Compound, Symmetry, Case, Functional, Remark, Surface energy [J/m2]
LiRuY₂(111) slab, No. 225, another termination, r²SCAN+rVV10, -, 1.25
AuPbSe₃(001) slab, No. 140, -, r²SCAN+rVV10, -, 0.41
cubic antiperovskite Ba₃OSn(211) slab, -, -, DFT (PBE), -, 0.49
AsO₄Rh(110) slab, No. 109, -, r²SCAN+rVV10, -, 1.34
Ba₂Si (dibarium silicide), No. 62, (001)-oriented surface, r²SCAN+rVV10, -, 0.55
LiYPtSn, F-43m, (100) surface, r2SCAN meta-GGA, may be polar, 1.19
ScRh3B2, P6/mmm, (11-21) surface, r2SCAN meta-GGA, -, 1.93
As₂KNi₂(001) slab, No. 12, "alternative slab cut, spin polarization off", r2SCAN meta-GGA, -, 0.56
Cu₆La₂Sr(0001) slab, No. 191, -, r2SCAN meta-GGA, -, 0.87
NiTh₂(101) slab, No. 140, without spin polarization, DFT (PBE), -, 1.20
cubic Laves phase HfW₂(210) slab, -, -, r2SCAN meta-GGA, -, 3.42
Li4Sc5Po6Te4, C2/m, "(001) surface, another cut", r²SCAN+rVV10, -, 0.60
C₈W₉Zn(0001) slab, No. 187, -, r2SCAN meta-GGA, -, 1.94
half-Heusler yttrium palladium bismuthide(100) slab, No. 216, another termination, r2SCAN meta-GGA, -, 1.08
SrNiSn3, I4mm, "(001) surface, no spin", DFT (PBE), -, 0.69
PtB, Cmcm, (021) surface, r2SCAN meta-GGA, perhaps lowered by a distortion, 0.60